Calculated properties

We ran SevenNet-0 (machine-learned potential) on Ba$_{2}$OTe (space group R$\bar{3}$m, rhombohedral) and found that its elastic stiffness constant C$_{11}$ is 46.56 GPa, its elastic stiffness constant C$_{12}$ is 60.92 GPa, its elastic stiffness constant C$_{13}$ is 38.33 GPa, its elastic stiffness constant C$_{33}$ is 85.92 GPa and its elastic stiffness constant C$_{44}$ is 14.42 GPa.
We ran MACE-MPA-0 (machine-learned potential) on B$_{4}$Al$_{2}$N$_{5}$P (space group P3m1, trigonal) and found that its elastic stiffness constant C$_{11}$ is 447.4 GPa, its elastic stiffness constant C$_{12}$ is 165.7 GPa, its elastic stiffness constant C$_{13}$ is 70.05 GPa, its elastic stiffness constant C$_{33}$ is 417.3 GPa and its elastic stiffness constant C$_{44}$ is -2.22 GPa.